DFT results

DFT-LDA run on cubic magnesium peroxide, Ge-on-Mg substitution, 1 in 16 (remark: doubtful: it includes the strain energy of another functional's geometry) finished: substitutional energy = 4.7 eV
r2SCAN+SOC run on GeBi2Te4 (No. 166), Mg-on-Bi substitution, 1 in 8 (remark: doubtful: it includes the strain energy of another functional's geometry) finished: substitutional energy = -1.1 eV
r2SCAN meta-GGA run on FeLa2LiO6 (No. 148), S-on-Fe substitution, 1 in 4 (remark: not the ground state) finished: substitutional energy = 0.8 eV
DFT (PBEsol) run on B11 TiAu (P4/nmm), Pt substituting for Au, 1 in 16 finished: substitutional energy = -0.6 eV
r2SCAN meta-GGA run on hexagonal magnesium diboride, P-on-B substitution, 1 in 48 finished: substitutional energy = -0.4 eV
MACE-MPA-0 (machine-learned potential) run on BaPd5 (P6/mmm), Cs substituting for Ba, 1 in 6 finished: substitutional energy = 2.8 eV
HSE06 hybrid DFT run on 2H-zinc sulfide, Mo-on-Zn substitution, 1 in 18 finished: substitutional energy = 3.6 eV
DFT-LDA run on Be2SeTe (No. 122), Bi-on-Te substitution, 1 in 16 (remark: doubtful: it includes the strain energy of another functional's geometry) finished: substitutional energy = 2.6 eV
DFT (PBEsol) run on Ca3Cu8Ga3 (P-1), Hf substituting for Ca (15-fold site), 1 in 6 finished: substitutional energy = -0.2 eV
PET-OMat-S (machine-learned potential) run on Al3Ga2In2As7 (No. 8), Sb-on-As substitution (site 3 of 4), 1 in 14 finished: substitutional energy = 0.7 eV
vdW-DF2 run on Ti2CuSb3 (No. 115), Sn-on-Sb substitution (5-fold site), 1 in 12 (remark: doubtful: it includes the strain energy of another functional's geometry) finished: substitutional energy = 0.5 eV
PET-OMAD-S (machine-learned potential) run on A15 IrNb3, Mg-on-Ir substitution, 1 in 8 finished: substitutional energy = 2.6 eV
DFT (PBEsol) run on PbLaO2Cl (No. 11), Ba-on-La substitution, 1 in 6 finished: substitutional energy = 3.3 eV
r2SCAN meta-GGA run on Ti4InN (P21/m), Cd substituting for In, 1 in 4 finished: substitutional energy = 0.6 eV
PET-MAD-S 1.6 (machine-learned potential) run on Zn3Ag2Au6 (No. 12), Hg-on-Ag substitution, 1 in 6 (remark: doubtful: it relaxed to a cell whose proportions differ from the given one's by over 8%) finished: substitutional energy = 0.3 eV
PET-OMAD-S (machine-learned potential) run on HfMg14Ca (No. 187), Li-on-Mg substitution (next to 2 Ca and 10 Mg), 1 in 28 finished: substitutional energy = 0.0 eV